Computed values

PBEsol on r2SCAN+rVV10 geometries gives an isolated slab with 5 metal-atom layers built from bulk ferroelectric Pca21 HfO2 in the (111) orientation (polar axis c, with 6 H2O taken up on each face per 45 Å² cell) (remark: not checked against measurements; some molecules are loosely bound and turn easily; sensitive to the arrangement of H) a vacuum level on the side the polarization points toward minus that on the opposite side of -2.80 eV.
harmonic transition-state theory on RPBE//rev-vdW-DF2 gives the elementary step Ir(CH2CHCH2)(CO)3* + H* → Ir(CO)3* + CH3CHCH2* on Ir(211) (remark: only an estimate, as no saddle converged) a lg(k_rev/s⁻¹) at 300 °C, site-normalised, unit coverages of -7.4.
transition-state theory on optB88-vdW//r2SCAN+rVV10 predicts that the reaction RuCp2 → C10H9Ru* + H* (by C-H scission, on the surface's metal atoms; RuCp2 = bis(cyclopentadienyl)ruthenium) on Ru(0001) with a (2×2) overlayer of 0.25 ML O in hcp hollow sites (1.01 nm² cell, gas at 10 Pa) (remark: r2SCAN+rVV10 missed its lab check on sticking probabilities) has an activation energy for reaction out of the adsorbed state from the Arrhenius equation at 250 °C of 0.30 eV, a log10 of the rate constant from the adsorbed state in s⁻¹ at 250 °C of 10.1, a log10 of the backward rate constant (s⁻¹) at 250 °C of 10.3 and a log10 of the reaction probability at 250 °C of 0.0.
RPBE//rev-vdW-DF2 predicts that the reaction MoCl4* + Si* → MoCl3* + SiCl* on Si-terminated tetragonal MoSi2(112) (remark: this method puts whole depositions too far uphill; the surface itself rearranges) has a reaction energy E_rxn, non-interacting separate adsorbates of -1.67 eV.
optB88-vdW//rev-vdW-DF2 predicts that tungsten(V) chloride (WCl5) (C2/m, monoclinic) (remark: not checked against measurements; open d shells are described poorly without a U) has a harmonic-phonon reaction enthalpy for formation from solid W and Cl2 gas (298 K, 1 bar) of -1.075 eV/atom.
transition-state theory on r2SCAN+rVV10 gives the reaction Si-Si + NH3 → Si-NH2 + H-Si of one molecule with one Si-Si bond in H12Si108 model of a-Si:H with 10% H (at one 2.36 Å bond picked as typical, with the attacked Si bonded to 4 Si, and the leaving Si to 4 Si at angles of 88°, 102° and 111° to the bond) (remark: not checked against measurements; a learned potential made the glass; other bonds change too; may be several orders of magnitude too high; includes the molecule's move from another atom, where it may react more easily; a higher saddle may lie on the way; no tunnelling or back reaction) a log10 of the first-order rate constant in s⁻¹ at 25 °C for a molecule adjacent to the bond of -17.2.
r2SCAN+rVV10 gives a gain peak (mostly the symmetric N-H stretch of NH2 bonded to Ge) in the infrared difference spectrum (after less before, reacting groups only, field normal to the surface, 20 cm-1 line width) of the step NH3(g) → NH2* + H* (at the two atoms of one dimer (bare Ge and bare Ge)) on Si(001)-(2×1):H surface (termination intact outside the sites involved) (2.4 nm² cell) (remark: not checked against measurements; this method's intensities are noisy on Si and Ge, and weak ones by twofold or more; the product may have lower forms) an increase in I_IR per cell, reported as one line of the same peak amplitude of 2.5 km/mol.
HSE06 + one-dimensional multiphonon theory predicts that the vacancy-sulfur pair (VO–SO) in alpha-quartz silicon(IV) oxide (P3_221, trigonal) (net spin 0 μB at charge 0 and 1 μB at charge -1) (remark: the same atoms are lower as another defect; from an extrapolated curve; other routes probably dominate; such values missed their lab check badly, and real capture can be far faster) has an electron trapping cross-section at 300 K, direct multiphonon mechanism, trap charge 0 before capture of 1.6e-21 cm², an electron trapping cross-section at 150 K, direct multiphonon mechanism, trap charge 0 before capture of 1.8e-24 cm², an electron trapping cross-section at 450 K, direct multiphonon mechanism, trap charge 0 before capture of 2.5e-20 cm², a direct multiphonon rate coefficient for electron capture at T = 300 K into the defect with initial charge q = 0 of 2.7e-14 cm³/s and a local Arrhenius activation energy of the electron-capture cross-section σ_n at about 300 K, trap charge 0 before capture of 0.20 eV.
PBEsol on rescaled r2SCAN geometries gives a freestanding (001) thin film (t = 2.34 nm) of titanium disilicide (TiSi2) (Fddd, orthorhombic) (with a the shortest axis and c the longest, 11 atomic layers) a g(E_F), electronic density of states per atom at the Fermi level of 0.453 states/(eV atom).
LAK on r2SCAN geometries predicts that an O atom (bonded to 2 In and 1 Ga; 3.51 Å from the defect) at an O vacancy (charge 0; the missing O was bonded to 2 In and 2 Zn; nearest metals Zn at 1.7 Å, In at 1.9 Å, In at 2.1 Å, Zn at 2.6 Å and Zn at 3.2 Å) in amorphous InGaZnO4 cooled from the melt at 270 K/ps (remark: such values missed their lab check; a learned potential made the glass) has a ¹⁷O quadrupolar coupling constant C_Q of 4.61 MHz.
r2SCAN+rVV10//rev-vdW-DF2 predicts that the elementary step Pt(CH3)* + O* → Pt(CH2)* + OH* on Pt(111) (remark: the same calculation in rev-vdW-DF2 missed its lab check) has a transition-state energy relative to the separately adsorbed reactants of 1.61 eV.
ωB97M-V//ωB97X-D3(BJ) predicts that gaseous ClO (name: chlorine monoxide) (remark: not checked against measurements) has an IP_vert of 10.99 eV, an E(neutral) − E(anion) with both at the neutral equilibrium geometry of 2.03 eV and a vertical electron detachment energy of the anion of 2.33 eV.